Simulation summary

PtPdNi₂Si₂ (P3m1); DFT (LDA); density of states within about 0.2 eV of the Fermi level: 0.400 states/eV per atom; shear modulus (Hill average): 51.45 GPa; Young's modulus (Hill average): 140.4 GPa; elastic constant C11: 315.5 GPa; elastic constant C12: 190.1 GPa; elastic constant C13: 149.5 GPa
Cu₃Sn(0001) surface (P6₃/mmc), d_slab = 6.3 Å; DFT-PBEsol (remark: doubtful: the k-mesh, or the interpolation on it, may be too coarse); density of states within about 0.2 eV of the Fermi level: 0.391 states/eV per atom